Computed values

## Co3RhAs4 (Pm, #6)
r2SCAN + spin-orbit coupling results
magnetic anisotropy ΔE: 0.0069 meV per magnetic atom

## WFe2Ni9 (P4/mmm)
r2SCAN + spin-orbit coupling results
magnetic anisotropy energy density: -0.96 MJ/m³
magnetic anisotropy ΔE: -0.13 meV per magnetic atom

## TiNbPt6 (P4/mmm)
r2SCAN + spin-orbit coupling results
Ti orbital magnetic moment (spin quantization axis along c): 0.017 μB
orbital moment of Ti for a-axis magnetisation: 0.008 μB
orbital moment of Nb for a-axis magnetisation: -0.003 μB

## VSbO5 (C2/c, #15), temperature: 300 K
DFT (r2SCAN) results
phonon thermal conductivity in the a direction inside one 100 nm grain: 4.0 W m⁻¹ K⁻¹
lattice thermal conductivity κ_L of an individual 100 nm crystallite along the b axis: 3.2 W m⁻¹ K⁻¹
lattice thermal conductivity κ_L of an individual 100 nm crystallite along the c axis: 5.0 W m⁻¹ K⁻¹

## Hf2FeCo3 (R-3m, #166)
DFT (r2SCAN) results
universal anisotropy index (5G_V/G_R + K_V/K_R − 6): 0.24

## cubic GaN(111)A/WS2(0001) interface
r2SCAN+rVV10 results
ideal work of separation: 0.66 J/m²
closest atomic contact across the interface: 2.65 Å
interface dipole: -0.32 eV

## ScWN3 (P21/m), interstitial Sc, in equilibrium with the phases into which the crystal would decompose
r2SCAN with HSE06 band edges results
remark: further charges may be stable
defect formation energy at mid-gap: 0.34 eV

## NpOs2 (Fd-3m)
DFT (r2SCAN) results
zz component of the Os electric-field-gradient tensor in its principal axis system: -25.1 ×10²¹ V/m²
Os quadrupolar asymmetry parameter η_Q: 0.00
absolute value of the nuclear quadrupole coupling constant of osmium: 522 MHz
position of the highest-frequency peak in the osmium NQR spectrum: 261 MHz

## La3YS6 (R-3, #148), holes in the valence band
HSE06 + spin-orbit coupling results
maximum power factor per unit relaxation time (PF/τ) at 600 K: 14 ×10¹⁰ W/(m K² s)
maximum power factor per unit relaxation time (PF/τ) at 900 K: 17 ×10¹⁰ W/(m K² s)

## Na2LiNpI6 (R3)
r2SCAN+rVV10 results
energy above the ground-state hull: 37 meV/atom

## AgInTe2 (I-42d, #122), geometry optimized at the r²SCAN+rVV10 level
G0W0 from PBE results
calculated E_gap: 0.81 eV
measured: band gap = 0.96 eV (chalcopyrite)

## K2MgPuS4 (P2/m, #10)
DFT (r2SCAN) results
calculated SOC-corrected band gap: 0.52 eV

## ZnS (P3m1), holes
r2SCAN + spin-orbit coupling results
Seebeck coefficient α for a doping density of 1e+18/cm³ at 300 K: 557 μV/K
Seebeck coefficient α for a doping density of 1e+19/cm³ at 300 K: 362 μV/K

## AgCuTiTe3 (C2/m, #12)
HSE06 + spin-orbit coupling results
Seebeck coefficient S of the undoped material in its most conductive direction at 600 K: 3 μV/K
Seebeck coefficient S of the undoped material in its most conductive direction at 900 K: 7 μV/K

## Y6ZrO12 (R-3)
DFT (r2SCAN) results
magnetic moment per atom: 0.11 Bohr magnetons per atom

## LiAlO2(100) covered by Ta(110)
r2SCAN+rVV10 results
remark: this method failed a lab check: a work of adhesion's change between two substrates
ideal work of separation: 1.64 J/m²
work of adhesion W_ad (at most 2γ_metal): 1.64 J/m²